First-principles data

Q: What does ωB97M-V/SMD//B3LYP-D4 give for aqueous hydrolysis of Si(OH)2F-OH at the Si–O linkage (competing associative path, not the lowest found, 3 extra explicit waters, pure water) (remark: this method missed its lab check; a structure keeps a stray imaginary mode)?
A: The Gibbs energy barrier at 25 °C (largest rise from the reactants or any minimum reached first) is 61.0 kJ/mol.

Q: What does r2SCAN give for the point defect K_i in cubic Sc2O3 (space group Ia-3)?
A: The Bader charge of the K atom (defect charge +1) is 0.72 e and the Bader charge of the K atom (defect charge 0) is 0.72 e.